DFT results

Within DFT-LDA, the (100) Y4InSe3 surface (I4/mmm) (slab thickness = 14.5 Å) is found to have a density of states within about 0.2 eV of the Fermi level of 0.321 states/eV per atom. LuCuIn (P-62m) was studied in DFT (PBEsol) (remark: doubtful), where its density of states within about 0.2 eV of the Fermi level equals 0.397 states/eV per atom. Within DFT (PBEsol), the (11-20) surface of Co3AgCu2 (P3m1) (3.8 Å film) is found to have a density of states within about 0.2 eV of the Fermi level of 0.887 states/eV per atom and a largest spin moment on one atom of 1.907 μB. Within HSE06 hybrid DFT, the (010) Zr5CN4 surface (Immm) (slab thickness = 9.1 Å) is found to have a density of states within about 0.2 eV of the Fermi level of 0.265 states/eV per atom. Within OFR2, the (110) Sc2Ag3 surface (I4/mmm) (slab thickness = 9.8 Å) is found to have a density of states within about 0.2 eV of the Fermi level of 0.823 states/eV per atom. CuAl8 (I4/mmm) was studied in OFR2, where its density of states within about 0.2 eV of the Fermi level equals 0.319 states/eV per atom. the (110) L10 PdCd surface (slab thickness = 10.6 Å) was studied in mBEEF, where its density of states within about 0.2 eV of the Fermi level equals 0.317 states/eV per atom. A (010)-oriented film of CaPtGa2 (thickness ≈ 10 Å) was studied in HSE06 hybrid DFT, where its density of states within about 0.2 eV of the Fermi level equals 0.364 states/eV per atom.